[HSE] Sr3Bi2 in P-3m1, (11-20) surface, 14.1 Å film: CBM depth below vacuum = 2.97 eV
[HSE12] CsRbPtC₂ in P3m1, (112̄0) facet, 11.0 Å slab: CBM depth below vacuum = 0.92 eV